Calculated properties

binary-encounter-Bethe (BEB) theory on G0W0 levels//ωB97X-D3(BJ) predicts that gaseous NiCl2(thf) (name: dichloro(tetrahydrofuran)nickel) (remark: not checked against measurements) has a peak value of the total electron ionisation cross-section Q_ion of 21.5 Å² and an electron energy at the peak of the ionisation cross section of 82 eV.
ωB97M-V/SMD//B3LYP-D4 with 12 explicit outer waters predicts that [MoO3(C7H4O3)(H2O)]²⁻(aq) (octahedral, singlet, ligand bound by 1 carboxyl O and 1 phenolic O; ligand, in any protonation state: salicylate) has a total charge on the outer waters from IAO population analysis of -0.38 e.
DD-r2SCAN gives a Ru dopant on a Ti site in rutile (TiO2) (spin state with total moment 1 μB for defect charge -1 and 0 μB for defect charge -2) (remark: depends on the cell's size; the host also self-traps holes; such values missed their lab check) an emission FWHM at 0 K for hole capture in charge state -2 of 0.44 eV.
DFT-r2SCAN predicts that interfacial Ag at coincident Ru(0001)/TaN(0001) (WC type, Ta-terminated) (1 solute per 1.01 nm², 16:13 surface unit cell match, twist angle 13.9°, TaN strain 2.2% and 2.2%) (remark: this method missed its lab check; an idealized interface, with no sites tried inside the TaN; the host has moments that may be an artifact; the conductor would break within itself first) has an effect of solute on work of separation, per solute atom, Rice-Wang (positive = cohesion-enhancing, negative = embrittling), TaN-side fracture surface carrying the solute of -1.80 eV and a change in interfacial work of separation ΔW_sep per area, solute on the TaN side after fracture of -0.28 J/m2.
DFT-HSE06 gives Ru diffusing interstitially in α-quartz GeO2 (path: the lowest for long-range travel along one line, charge +1) (remark: the supercell may bias an open shell's anisotropy; not checked against measurements) a lowest principal value of the elastic dipole difference, saddle point minus orientation-averaged ground state (positive = expansive) of -0.2 eV, a ΔP_2 (ΔP_1 ≤ ΔP_2 ≤ ΔP_3), principal values of the saddle-point elastic dipole minus the orientation-averaged ground-state dipole, positive = expansive of 0.9 eV and a largest eigenvalue of ΔP_ij = P_ij(saddle) − ⟨P_ij(ground state)⟩ averaged over orientations (positive for lattice expansion) of 4.8 eV.
rev-vdW-DF2 predicts that an ordered monolayer of the thiol C4H10S (R-SH → RS* + H*, R = butyl, H* on a surface anion) on bare (100)-oriented MgO surface (packing density 4.55 molecules/nm², 2 per supercell) (remark: this kind of calculation missed its lab check; protons moved, so the layer isn't quite the equation's product) has a ML thickness (top atom of uncoated substrate to top atom of film, leaving out H) of 6.9 Å.
ωB97M-V/SMD//B3LYP-D4 predicts that the TS of Ti–O bond cleavage by OH⁻ in water, for the Ti(OH)2F–OTi(OH)3 cluster model of TiO2 (3 further explicit waters, etchant at 1 mol/L, hydrolysis; at this point: Ti-O breaks) has a Ti-O Wiberg bond order (bond to the leaving group) of 0.09.
LAK on r2SCAN geometries gives a Ga atom (bonded to 5 O at 1.89 to 1.99 Å) in amorphous gallium-zinc oxide (5:1 Ga:Zn) (quenched sample no. 4, free of defects) (remark: such values missed their lab check; a learned potential made the glass) a nuclear quadrupole coupling constant C_Q of ⁷¹Ga of 8.6 MHz.
ωB97X-D3(BJ) gives the transition state of the gas-phase protolysis MoBr4 + (CH3)2NNH2 → Mo(CH3N(CH3)NH)Br3 + HBr (triplet path) a r(Mo–Br) for the bond being broken of 2.84 Å, a Mo–Br Mayer BO (bond being broken) of 0.44, a r(H–N) for the bond being broken of 1.72 Å, a H–N Mayer BO (bond being broken) of 0.07, an interatomic distance R(Mo-N) of the incipient bond of 2.03 Å and a Mayer bond order of the developing molybdenum–nitrogen bond of 1.30.
DFT-HSE06 gives a Ni dopant on a Ga site in wurtzite GaN in P63mc, #186 (charge state -1, 2 unpaired electrons) (remark: from a small supercell, whose images affect the defect strongly) a Ni self-force constant along the softest principal axis of 10.6 eV/Å², a middle eigenvalue of the on-site force-constant matrix of Ni of 12.4 eV/Å² and a largest eigenvalue of the on-site force-constant matrix of Ni of 12.5 eV/Å².
r2SCAN+rVV10 predicts that a C atom (bonded to H and 2 O) of intact adsorbed HCOOH on chlorinated monoclinic HfO2(-111), with 2.3 terminal Cl and 6.9 bridging Cl per nm² (coverage 0.76 per nm²) has a d(C–H) of 1.09 Å, a shortest C–O bond of 1.22 Å, a longest C–O bond of 1.29 Å and a Δz above the uppermost heavy atom of the adsorbate-free surface of 1.5 Å.
r2SCAN+rVV10//rev-vdW-DF2 predicts that IrCl3* on Si-precovered Ir(111), 7.8 Si nm⁻² (A = 1.03 nm²) (remark: the same calculation in rev-vdW-DF2 missed its lab check on clean surfaces; the surface itself rearranges; a pose with a barely broken bond is lower; an adsorbed state may be short-lived; it may split as it lands) has a binding energy to the surface (negative if bound) of -5.43 eV.
RPBE//r2SCAN+rVV10 gives the etch step (*NH)(*O)SiF2 + HF(g) + H2O(g) → (*NH)SiF3 + *OH + H2O(g) (HF breaking the Si-O back bond, with H2O as the proton's relay; once the site has reacted with 1 HF) on amorphous Si2N2O with NH2, OH and NH surface densities of 1.7, 3.4 and 3.4 nm⁻², respectively (Si site (starting bonds F 1.58, F 1.60, O 1.62, N 1.68 Å) whose 1.62 Å bond is broken, cell area 1.18 nm²) (remark: r2SCAN+rVV10 missed its lab check on barriers; a higher saddle may lie on the way; a lower path may exist; its edge-sharing tetrahedra may be unusually reactive; one patch of a glass that a learned potential made; one site of one small amorphous model; the saddle covers only a later part of the step; the surface is metastable, as it has a lower form) an activation energy from the adsorbed state of 3.80 eV and a TS energy relative to isolated reactants of 2.88 eV.
DFT-r2SCAN predicts that Ru migration by the interstitial mechanism in Ni3Si in Pm-3m (remark: not checked against measurements; a lower path may be missing) has a barrier to migration parallel to the (001) plane of 1.21 eV, an E_m (3D), upper bound of 1.47 eV, a formation energy of the highest transition state for Ru migration, referenced to bulk Ru of 5.64 eV and a migration barrier for purely interstitial diffusion, without occupying a host lattice site of 1.26 eV.
DFT-r2SCAN predicts that a Zn atom (bonded to 4 O; 3.73 Å from the defect) at interstitial H (charge -1; as a hydroxyl; nearest metals Zn at 2.2 Å, In at 2.4 Å, In at 2.6 Å, Zn at 2.7 Å and Zn at 2.8 Å) in a-In–Ga–Zn–O with cation ratio In:Ga:Zn = 2:1:3 (remark: not checked against measurements; a learned potential made the glass; it may ionize in a larger cell; metals trap two of the electrons, and in HSE06 such forms are almost never as stable as charge +1; without the cell's charged background, about 0.2 eV higher per unit of positive charge; with the core hole its sign may differ) has an initial-state chemical shift of the Zn 1s binding energy from its mean in the defect-free film of 0.14 eV and an initial-state zinc 1s core-electron binding energy minus that of the same atom without the defect of -0.06 eV.
DD-RSH-CAM gives Al on La's site in cubic La2O3 in Ia-3 (on the 24d site with 6 O neighbours at a mean 2.45 Å) a nearest-neighbour Al–O distance, charge state +2 of 1.79 Å, an off-centre displacement of the Al atom at charge +2 of 0.66 Å, a nearest-neighbour Al–O distance, charge state 0 of 1.85 Å, an off-centre displacement of the Al atom at charge 0 of 0.31 Å, a nearest-neighbour Al–O distance, charge state -1 of 1.80 Å and an off-centre displacement of the Al atom at charge -1 of 0.80 Å.
HSE06//r2SCAN+rVV10 gives diamond(111), with one H on each top C atom, after adsorbing 18.3 O per nm² (0.88 nm² cell) (remark: r2SCAN+rVV10 missed its lab check on level shifts) a vacuum level offset between the modified and unmodified surfaces (modified minus unmodified), referenced to the bulk-like region of the slab of 2.13 eV.
LAK on r2SCAN geometries gives an O atom (neighbours Ga at 1.85 Å (which has 4 O), Ga at 1.86 Å (4 O), Zn at 1.95 Å (3 O); 4.87 Å from the defect) at an O vacancy holding one H (charge 0; as H on metal; the missing O was bonded to 1 In and 3 Zn; nearest metals Zn at 1.8 Å, Zn at 1.9 Å, In at 2.1 Å, Zn at 2.3 Å and Zn at 3.4 Å) in a-InGaZnO4 (low density, 4.75 g/cc) (remark: a learned potential made the glass; this form is never the stable one in HSE06) a s-projected atomic spin population (PAW sphere) of 0.007 electrons and a p-projected spin density integrated over the atomic PAW sphere of 0.049 electrons.
HSE06 on r2SCAN geometries gives Ga on Si's site at the Si core of the 90° Shockley partial in SiC in F-43m (Burgers vector 1/6⟨112⟩, line along ⟨110⟩, glide plane (111), core structure: glide set, with the double-period reconstruction, one defect per 12.3 Å of line) (remark: the same calculation in r2SCAN missed its lab check in Si) an E_b to the dislocation (E_b > 0 attractive), E_F − E_VBM = 0.64 eV of 2.09 eV and an E_b to the dislocation (E_b > 0 attractive), E_F − E_VBM = 2.23 eV of 0.62 eV.
RPBE predicts that the Cu_Si substitutional defect at the (114) symmetric [1-10]-tilt grain boundary in C11b MoSi2 (one solute per 0.81 nm² of boundary area) (remark: not checked against measurements; the fracture surfaces are metastable) has a Rice-Wang change in cleavage work per impurity atom (negative when embrittling), impurity at its minimum-energy site on either cleaved surface of 0.45 eV.
DD-PBE0 on HSE06 geometries predicts that a La dopant on a Zr site adjacent to a La dopant on a Zr site in ZrSiO4 in I41/amd, #141 (charge +2, spin 2, about C2 symmetry, nucleus: O with 1 Si at 1.67 Å and 2 Zr at 2.24 to 2.32 Å, 5.67 Å from the atom with the most spin, mean of 2 alike) (remark: the defect's images may have set the spin's place) has an isotropic hyperfine interaction with the oxygen-17 nucleus of -14.7 MHz, an A_dip(¹⁷O) (A∥ = A_iso + 2A_dip) of -16.8 MHz, a ¹⁷O nuclear quadrupole coupling e²Qq/h of -5.37 MHz and a Voronoi spin population of the atom of 0.408 electrons.
LAK on r2SCAN geometries predicts that an In atom (bonded to 6 O; 4.00 Å from the defect) at an O vacancy with one H 3.7 Å away (charge -1; as H on metal; the missing O was bonded to 2 In and 1 Ga; the metals nearest to the vacant site are In at 2.0 Å, In at 2.0 Å, In at 3.4 Å, In at 3.4 Å and In at 3.5 Å) in amorphous indium-gallium oxide (3:1 In:Ga) (remark: such values missed their lab check, which had only other elements; a learned potential made the glass; metals trap two of the electrons, and in HSE06 such forms are almost never as stable as charge +1) has a ¹¹⁵In quadrupole coupling C_Q (eQV_zz/h) of 198 MHz.
DLPNO-CCSD(T)/CBS//B3LYP-D4 plus ωB97M-V/SMD solvation predicts that the aqueous reaction H2O + GeH2F(SiH3) → GeH2F(OH) + SiH4 (undissociated molecules at 1 mol/L in pure water, no explicit solvent) (remark: checked against only a few measurements) has a ΔG at 25 °C of -31.4 kJ mol⁻¹.
PBEsol on HSE06 geometries predicts that an N dangling bond (backed by two Si and one Ga) (charge -1; 1.3 Å into the amorphous Si3N4 from the interface at the Ga face (0001) of GaN; nearest its centre are N at 0.0 Å, Si at 1.7 Å and Si at 1.8 Å) in a stack of Si3N4/GaN system (polar GaN orientations) (remark: atoms' shifts narrowly missed their lab check; one small model of the interface) has a Si 2p ΔBE due to the defect (initial state, single atom, r = 3.6 Å from the defect centre) of -0.53 eV.